Crystal	Symmetry	Case	Theory	Energy relative to the unstrained cell [meV/atom]	Uniaxial stress, positive in tension [GPa]
delafossite CuRhO2	R-3m	-1.6% uniaxial strain along [1-100]	PBEsol	1.561	-2.272